DFT results

RPBE + harmonic transition-state theory on rescaled r²SCAN geometries and vibrations run on ScAl3 (space group Pm-3m, no. 221), diffusion of interstitial fluorine, under 1 bar each of HF and H2, as if the solution stayed dilute and no compound formed (remark: not checked against measurements) finished: common logarithm of the permeability coefficient in atoms per metre per second at 100 °C = -2.5, common logarithm of the permeability coefficient in atoms per metre per second at 400 °C = 6.8, common logarithm of the permeability coefficient in atoms per metre per second at 800 °C = 11.1
RPBE + harmonic transition-state theory on rescaled r²SCAN geometries and vibrations run on AlRu (space group Pm-3m, no. 221), diffusion of interstitial fluorine, under 1 bar of F2, as if the solution stayed dilute and no compound formed (remark: not checked against measurements; rough, as the barrier is comparable to kT) finished: common logarithm of the permeability coefficient in atoms per metre per second at 100 °C = -2.1, common logarithm of the permeability coefficient in atoms per metre per second at 400 °C = 6.9, common logarithm of the permeability coefficient in atoms per metre per second at 800 °C = 11.1
r²SCAN + harmonic transition-state theory run on TaC (space group Fm-3m), B migration by the interstitial mechanism, under 1 bar each of B2H6 and H2, as if the solution stayed dilute and no compound formed (remark: not checked against measurements) finished: common logarithm of the permeability coefficient in atoms per metre per second at 100 °C = -42.7, common logarithm of the permeability coefficient in atoms per metre per second at 400 °C = -11.4, common logarithm of the permeability coefficient in atoms per metre per second at 800 °C = 3.3
RPBE + harmonic transition-state theory on rescaled r²SCAN geometries and vibrations run on AlNi3 (space group Pm-3m, no. 221), diffusion of interstitial fluorine, under 1 bar each of HF and H2, as if the solution stayed dilute and no compound formed (remark: not checked against measurements; run without spin, though r2SCAN would give the crystal moments) finished: common logarithm of the permeability coefficient in atoms per metre per second at 100 °C = -37.3, common logarithm of the permeability coefficient in atoms per metre per second at 400 °C = -12.8, common logarithm of the permeability coefficient in atoms per metre per second at 800 °C = -1.3
PBEsol + harmonic transition-state theory on rescaled r²SCAN geometries and vibrations run on NiSi (space group Pnma, no. 62), diffusion of interstitial sulfur, at rest S takes a site of Ni and pushes that atom out, in the fastest direction, along [010], under 1 bar of S2, as if the solution stayed dilute and no compound formed (remark: not checked against measurements; the small cell strains the saddle, raising its energy; the barrier within one plane is at rougher settings; one saddle of the network is mostly a move of host atoms, with an assumed prefactor; an unconverged hop may be higher; a lower path may have been missed) finished: common logarithm of the permeability coefficient in atoms per metre per second at 100 °C = -35.6, common logarithm of the permeability coefficient in atoms per metre per second at 400 °C = -12.2, common logarithm of the permeability coefficient in atoms per metre per second at 800 °C = -1.3
PBEsol + harmonic transition-state theory on rescaled r²SCAN geometries and vibrations run on AuAl2 (space group Fm-3m), N migration by the interstitial mechanism, under 1 bar each of NH3 and H2, as if the solution stayed dilute and no compound formed (remark: not checked against measurements) finished: common logarithm of the permeability coefficient in atoms per metre per second at 100 °C = -10.4, common logarithm of the permeability coefficient in atoms per metre per second at 400 °C = 4.9, common logarithm of the permeability coefficient in atoms per metre per second at 800 °C = 12.3
PBEsol + harmonic transition-state theory on rescaled r²SCAN geometries and vibrations run on Hf (space group P63/mmc), O migration by the interstitial mechanism, in the fastest direction, nearly isotropic, under 1 bar of O2, as if the solution stayed dilute and no compound formed (remark: the same calculation in r2SCAN missed its lab check on diffusivities; beyond the dilute limit, so only a formal value) finished: common logarithm of the permeability coefficient in atoms per metre per second at 100 °C = 64.9, common logarithm of the permeability coefficient in atoms per metre per second at 400 °C = 44.0, common logarithm of the permeability coefficient in atoms per metre per second at 800 °C = 34.3
PBEsol + harmonic transition-state theory on rescaled r²SCAN geometries and vibrations run on CoSi (space group P213, no. 198), diffusion of interstitial oxygen, under 1 bar of O2, as if the solution stayed dilute and no compound formed (remark: not checked against measurements) finished: common logarithm of the permeability coefficient in atoms per metre per second at 100 °C = -11.4, common logarithm of the permeability coefficient in atoms per metre per second at 400 °C = 1.5, common logarithm of the permeability coefficient in atoms per metre per second at 800 °C = 7.5
PBEsol + harmonic transition-state theory on rescaled r²SCAN geometries and vibrations run on W (space group Im-3m, no. 229), diffusion of interstitial carbon, under 1 bar each of CH4 and H2, as if the solution stayed dilute and no compound formed (remark: the same calculation in r2SCAN missed its lab check on diffusivities) finished: common logarithm of the permeability coefficient in atoms per metre per second at 100 °C = -32.0, common logarithm of the permeability coefficient in atoms per metre per second at 400 °C = -5.4, common logarithm of the permeability coefficient in atoms per metre per second at 800 °C = 7.2
r²SCAN + harmonic transition-state theory run on AlNi (space group Pm-3m, no. 221), diffusion of interstitial bromine, under 1 bar of Br2, as if the solution stayed dilute and no compound formed (remark: not checked against measurements; the small cell strains the interstitial, raising its energy; the small cell strains the saddle, raising its energy) finished: common logarithm of the permeability coefficient in atoms per metre per second at 100 °C = -93.7, common logarithm of the permeability coefficient in atoms per metre per second at 400 °C = -44.2, common logarithm of the permeability coefficient in atoms per metre per second at 800 °C = -21.1
r²SCAN + harmonic transition-state theory run on Al2Cu (space group I4/mcm, no. 140), diffusion of interstitial fluorine, in the fastest direction, along [001], under 1 bar each of HF and H2, as if the solution stayed dilute and no compound formed (remark: not checked against measurements; beyond the dilute limit, so only a formal value) finished: common logarithm of the permeability coefficient in atoms per metre per second at 100 °C = 19.5, common logarithm of the permeability coefficient in atoms per metre per second at 400 °C = 18.7
PBEsol + harmonic transition-state theory on rescaled r²SCAN geometries and vibrations run on Al (space group Fm-3m), B migration by the interstitial mechanism, under 1 bar each of B2H6 and H2, as if the solution stayed dilute and no compound formed (remark: the same calculation in r2SCAN missed its lab check on diffusivities) finished: common logarithm of the permeability coefficient in atoms per metre per second at 100 °C = -2.0, common logarithm of the permeability coefficient in atoms per metre per second at 400 °C = 11.5
r²SCAN + harmonic transition-state theory run on TaN (space group P-62m), H migration by the interstitial mechanism, no tunneling, in the fastest direction, along [001], under 1 bar of H2, as if the solution stayed dilute and no compound formed (remark: not checked against measurements) finished: common logarithm of the permeability coefficient in atoms per metre per second at 100 °C = -25.9, common logarithm of the permeability coefficient in atoms per metre per second at 400 °C = -5.7, common logarithm of the permeability coefficient in atoms per metre per second at 800 °C = 3.6
r²SCAN + harmonic transition-state theory run on AlTiN2 (space group I41/amd, no. 141), diffusion of interstitial oxygen, at rest O takes a site of N and pushes that atom out, in the fastest direction, within the (001) plane, under 1 bar of O2, as if the solution stayed dilute and no compound formed (remark: not checked against measurements) finished: common logarithm of the permeability coefficient in atoms per metre per second at 100 °C = -21.9, common logarithm of the permeability coefficient in atoms per metre per second at 400 °C = -4.5, common logarithm of the permeability coefficient in atoms per metre per second at 800 °C = 3.7
RPBE + harmonic transition-state theory on rescaled r²SCAN geometries and vibrations run on Ni2Si (space group Pnma, no. 62), diffusion of interstitial oxygen, in the fastest direction, along [010], under 1 bar of O2, as if the solution stayed dilute and no compound formed (remark: not checked against measurements) finished: common logarithm of the permeability coefficient in atoms per metre per second at 100 °C = 0.1, common logarithm of the permeability coefficient in atoms per metre per second at 400 °C = 7.8, common logarithm of the permeability coefficient in atoms per metre per second at 800 °C = 11.4
PBEsol + harmonic transition-state theory on rescaled RPBE geometries and vibrations run on Co (space group P63/mmc, no. 194), diffusion of interstitial oxygen, ferromagnetic, in the fastest direction, nearly isotropic, under 1 bar each of H2O and H2, as if the solution stayed dilute and no compound formed (remark: the same calculation in RPBE missed its lab check on diffusivities) finished: common logarithm of the permeability coefficient in atoms per metre per second at 100 °C = -24.9, common logarithm of the permeability coefficient in atoms per metre per second at 400 °C = -4.6, common logarithm of the permeability coefficient in atoms per metre per second at 800 °C = 4.9
r²SCAN + harmonic transition-state theory run on Rh (space group Fm-3m, no. 225), diffusion of interstitial phosphorus, under 1 bar of P2, as if the solution stayed dilute and no compound formed (remark: not checked against measurements; the small cell strains the saddle, raising its energy) finished: common logarithm of the permeability coefficient in atoms per metre per second at 100 °C = -8.4, common logarithm of the permeability coefficient in atoms per metre per second at 400 °C = 3.2, common logarithm of the permeability coefficient in atoms per metre per second at 800 °C = 8.6
PBEsol + harmonic transition-state theory on rescaled r²SCAN geometries and vibrations run on RhAl (space group Pm-3m), B migration by the interstitial mechanism, under 1 bar each of B2H6 and H2, as if the solution stayed dilute and no compound formed (remark: not checked against measurements) finished: common logarithm of the permeability coefficient in atoms per metre per second at 100 °C = -30.6, common logarithm of the permeability coefficient in atoms per metre per second at 400 °C = -4.6, common logarithm of the permeability coefficient in atoms per metre per second at 800 °C = 7.5
r²SCAN+rVV10 + harmonic transition-state theory on rescaled r²SCAN geometries and vibrations run on IrAl (space group Pm-3m), Cl migration by the interstitial mechanism, under 1 bar of Cl2, as if the solution stayed dilute and no compound formed (remark: not checked against measurements; the real crystal is probably full of vacancies, unlike this ideal one; the small cell strains the interstitial, raising its energy; the small cell strains the saddle, raising its energy) finished: common logarithm of the permeability coefficient in atoms per metre per second at 100 °C = -105.3, common logarithm of the permeability coefficient in atoms per metre per second at 400 °C = -50.5, common logarithm of the permeability coefficient in atoms per metre per second at 800 °C = -25.0
r²SCAN + harmonic transition-state theory run on Ti2N (space group P42/mnm), C migration by the interstitial mechanism, at rest C takes a site of N and pushes that atom out, in the fastest direction, along [001], under 1 bar each of CH4 and H2, as if the solution stayed dilute and no compound formed (remark: not checked against measurements; the lowest interstitial has a host atom off its site, which may take a high barrier to reach; in the undisturbed crystal it would dissolve less, bind to vacancies much more strongly and perhaps move faster; reaching this path from the most stable site may cost more; beyond the dilute limit, so only a formal value) finished: common logarithm of the permeability coefficient in atoms per metre per second at 100 °C = 11.2, common logarithm of the permeability coefficient in atoms per metre per second at 400 °C = 18.4, common logarithm of the permeability coefficient in atoms per metre per second at 800 °C = 22.0
r²SCAN + harmonic transition-state theory run on Ru (space group P63/mmc), B migration by the interstitial mechanism, in the fastest direction, along [001], under 1 bar each of B2H6 and H2, as if the solution stayed dilute and no compound formed (remark: this method missed its lab check on diffusivities; beyond the dilute limit, so only a formal value) finished: common logarithm of the permeability coefficient in atoms per metre per second at 400 °C = 7.8, common logarithm of the permeability coefficient in atoms per metre per second at 800 °C = 15.4
r²SCAN+rVV10 + harmonic transition-state theory on rescaled r²SCAN geometries and vibrations run on Cu (space group Fm-3m, no. 225), diffusion of interstitial sulfur, under 1 bar each of H2S and H2, as if the solution stayed dilute and no compound formed (remark: not checked against measurements; the small cell strains the saddle, raising its energy) finished: common logarithm of the permeability coefficient in atoms per metre per second at 100 °C = -27.2, common logarithm of the permeability coefficient in atoms per metre per second at 400 °C = -6.0, common logarithm of the permeability coefficient in atoms per metre per second at 800 °C = 4.0
RPBE + harmonic transition-state theory on rescaled r²SCAN geometries and vibrations run on MoP (space group P-6m2, no. 187), diffusion of interstitial hydrogen, no tunneling, in the fastest direction, along [001], under 1 bar of H2, as if the solution stayed dilute and no compound formed (remark: not checked against measurements) finished: common logarithm of the permeability coefficient in atoms per metre per second at 100 °C = -7.0, common logarithm of the permeability coefficient in atoms per metre per second at 400 °C = 4.7, common logarithm of the permeability coefficient in atoms per metre per second at 800 °C = 10.2
RPBE + harmonic transition-state theory on rescaled r²SCAN geometries and vibrations run on TiAl3 (space group I4/mmm), N migration by the interstitial mechanism, in the fastest direction, within the (001) plane, under 1 bar of N2, as if the solution stayed dilute and no compound formed (remark: not checked against measurements; beyond the dilute limit, so only a formal value) finished: common logarithm of the permeability coefficient in atoms per metre per second at 100 °C = 5.7, common logarithm of the permeability coefficient in atoms per metre per second at 400 °C = 11.2